Calculated properties

Al(CH₃)₃ adsorbed on the mixed aluminum/scandium-terminated (111) face of Al₃Sc already covered with 4.3 N(CH₃)₂ species per square nanometer, lateral cell area: 1.16 nm² / rev-vdW-DF2 (remark: the surface itself rearranges) / closest C(ads)–Sc(surf) contact: 2.70 Å / closest H(ads)–Sc(surf) contact: 2.29 Å / r_max(Al–C), adsorbate-internal bonds: 2.01 Å